formula, case, method, remark, absolute IR intensity A per cell (E-field perpendicular to the surface) [km/mol]
OH-terminated amorphous SiO2 (4.1 OH nm⁻²), "band of the antisymmetric deformation of CH3 bonded to C (mixed with the scissor of CH2 bonded to C and N; 5 modes per cell) at the reacting site after the step O-H* + SiMe3(NEt2) → O-SiMe2(NEt2)* + CH4, lateral cell size 1.5 nm²", r2SCAN+rVV10, "not checked against measurements; one small patch, and a learned potential made the glass; the product may have lower forms", 8.7